Crystal, Space group, Case, Functional, Remark, Result
Hf2Ir2CoNiAlGa, I212121, -, DFT-PBEsol, -, D(E) averaged from about 0.4 eV below to about 0.4 eV above EF 0.531 states/eV per atom; spin polarization near EF 8.68 %; maximum spin magnetic moment on a single atom 1.012 μ_B; excess enthalpy over a mechanical mixture of P-4m2 Hf2Ir2CoNiAl2 and P-4m2 Hf2Ir2CoNiGa2 -2.520 meV atom⁻¹
Co3Ni2(10-11), R-3m, slab thickness = 6.3 Å, MACE-MPA-0 (machine-learned potential), -, E_surf 2.67 J/m2
GaAl3BAs5, R3m, "Sn atom occupying a Ga lattice site, 1 out of 4", DFT-r2SCAN, -, a-axis lattice constant 3.927 Å; length of lattice vector c 48.00 Å; mean dopant-site bond length (CN = 4) 2.581 Å; relative change in mean atomic volume 1.351 %
Ga2AlBAs4(010), Cm, slab thickness = 5.7 Å, DFT-HSE06, -, CBM depth below vacuum 4.94 eV
Cu2CdSnS3Se, Cm, "neutral S-on-Se antisite, 32-atom cell", DFT-r2SCAN, -, average displacement of first-nearest-neighbor atoms away from the defect site -0.105 Å; displacement d_max of the most displaced host atom 0.148 Å
SnSSe, P3m1, "P atom occupying a Se lattice site (site 4 of 4), doped with 8.33% phosphorus", PBEsol+D3, "doubtful: the moment doesn't fit the electron count, so bands are partly filled on this k-mesh", total magnetic moment per cell 0.573 μ_B; maximum spin magnetic moment on a single atom 0.063 μ_B
YPd2Zn4, P42/mnm, -, r2SCAN+D3(BJ)-ATM, -, cell volume per atom 16.4 Å³/atom
TaNb2ReS8, Imm2, -, r2SCAN+D3(BJ), -, a-axis lattice constant 3.268 Å; b 24.18 Å; length of lattice vector c 5.660 Å
Ba2LaRh, P4/nmm, -, SOGGA, doubtful: it includes the strain energy of another functional's geometry, formation energy -0.23 eV per atom
Pd4Au5, -, "film, in (100) orientation,, ~8 Å thick ({110} of the parent cubic lattice), outermost Au replaced by Zn", DFT-r2SCAN, -, D(E) averaged from about 0.2 eV below to about 0.2 eV above EF 0.465 states/eV per atom
hcp Ni, -, "Au on a lattice site, 1 out of 36", DFT-r2SCAN, -, a-axis lattice constant 2.458 Å; length of lattice vector c 4.109 Å; mean dopant-site bond length (CN = 12) 2.546 Å; relative change in mean atomic volume 2.097 %
Li2InAlSe4, I-42m, "Ti substituting for In, 1 in 4", DFT-r2SCAN, -, a-axis lattice constant 5.692 Å; length of lattice vector c 12.01 Å; mean dopant-site bond length (CN = 4) 2.491 Å; relative change in mean atomic volume -0.540 %